zinc pyroarsenate in C2/m, monoclinic (ε_[010] = +2%, uniaxial) was studied in PBE, where its effective mass of electrons equals 0.27 m₀.

Within r2SCAN, germanium diselenide in Fdd2, orthorhombic (+2.25% biaxial (001) strain at constant perpendicular cell length) is found to have an effective mass of electrons of 0.34 m₀.